Simulation summary

double perovskite Cs2CuBiCl6 / GAM / elastic constant C11 37.59 GPa / elastic constant C12 15.45 GPa / elastic constant C13 25.62 GPa / elastic constant C33 23.93 GPa / elastic constant C44 10.75 GPa
Ag2In4BiSbTe4 in C222, #21 / BEEF-vdW / formation energy -0.2 eV/atom
WTa2S4Se2 in P-6m2, #187 / rev-vdW-DF2 / volume 20 Å³/atom
NbV4Ni in F-43m / DFT (PBEsol) / volume 14 Å³/atom